We ran hybrid DFT (HSE06) on a neutral Ni-on-Co antisite in CoNi2Cu5 in Pm (32-atom cell, from the pure elements) (remark: doubtful: it includes the strain energy of another functional's geometry) and found that its formation energy is 0.0 eV. We ran DFT (PBEsol) on the β-germanium nitride (0001) surface in P6_3/m, No. 176 (7.7 Å thick) and found that its calculated smallest direct gap is 0.839 eV.